Calculated properties

LiCuAl₁₀O₁₆ [P2/m] / PBEsol / shear modulus (Hill average): 108.2 GPa / Young's modulus (Hill average): 276.8 GPa / highest zone-centre vibration of the computed cell: 815.4 cm⁻¹ / energy of mixing from LiAl5O8 and CuAl5O8 in the Pmna structure: 2.612 meV/atom
TiTaGe₂Si₂ [F222], (110) surface plane, film 8.4 angstroms in thickness / LDA / density of states within about 0.2 eV of the Fermi level: 0.623 states/eV per atom
ordered In₀.₅Ga₀.₅Sb₀.₅As₀.₅ [R3m], (112̄0) surface plane, film 8.8 angstroms in thickness / r2SCAN / surface energy: 0.37 J/m²
Ti4GeSi7 [C2] / PBEsol / density of states within about 0.4 eV of the Fermi level: 0.355 states/eV per atom
In3Al3P4As2 [Cm] / PBEsol / lattice constant a: 15.03 Å / lattice constant b: 4.055 Å / lattice constant c: 9.660 Å / density: 4.098 g/cm³ / mean distance to the nearest neighbour: 2.425 Å / β of the conventional cell: 105.8 °
Co₂FeSi [Fm3̄m] / LDA (remark: doubtful) / density of states within about 0.4 eV of the Fermi level: 0.666 states/eV per atom / spin polarisation near the Fermi level: -42.46 %
HfZr2TiSe8 [P2/m], sheet, 1 layer / rev-vdW-DF2 / electron affinity: 5.48 eV
BiSbTe₃ [R3m], isolated sheet, number of layers: 1 / PBE+D3(BJ) / formation energy: -0.08 eV per atom
hcp Pd [P63/mmc], neutral C interstitial, 36-atom cell / PBEsol / largest shift of a host atom: 0.058 Å
HfZrTa2Se8, sheet / r2SCAN (remark: doubtful) / density of states within about 0.4 eV of the Fermi level: 0.385 states/eV per atom
Hf₂N₂O [C2/c], (001) surface plane, film 9.6 angstroms in thickness / PBE0@PBE / ionization potential: 3.75 eV
PdCo₃Si₈ [Cmmm] / LDA / formation energy: -0.55 eV per atom
SiC₇ [P4̄2m], ε_biaxial = +0.8%, strain plane (001) / PBE / lattice constant a: 3.842 Å / lattice constant c: 3.797 Å
PbSnI₄ [P2/m] / PBE+D3(BJ) / mean electron effective mass: 0.31 electron masses
ordered Ti₀.₅Zr₀.₅Te₂ [P2/m], isolated sheet, number of layers: 1 / revPBE / work function: 4.85 eV
B32 LiAl / PBE / formation energy: -0.19 eV per atom [expt.: formation enthalpy -48.1 kJ/mol (298 K)]